DFT results

| compound | symmetry | observed | theory | static dielectric constant κ |
|---|---|---|---|---|
| B4Li2O7 | I41cd, #110 | static permittivity 9.5 (single crystal, (110)-cut <001>-propagation SAW substrate) | HSE06+D3 | 6.3 |